crystal, case, theory, remark, log10 of the rate constant in s⁻¹ for reaction from the adsorbed state at 25 °C, log10 of the rate constant in s⁻¹ for reaction from the adsorbed state at 250 °C, log10 of the rate constant in s⁻¹ for reaction from the adsorbed state at 600 °C
α-cristobalite SiO2(101) with 4.9 single silanols per nm², "etch step (*NH)SiF2(CH3) + HF(g) + NH3(g) → *NH2 + NH3(g) + SiF3(CH3)(g) (HF breaking the last Si-N back bond, with NH3 as the proton's relay), 1.63 nm² cell", transition-state theory on HSE06-D3(BJ)//r²SCAN+rVV10 with a ωB97M-V cluster correction, r2SCAN+rVV10 missed its lab check on barriers; a lower path may exist; a proton is already shared or passed in the adsorbed state; the products lie above the transition state, 5.2, 8.8, 10.7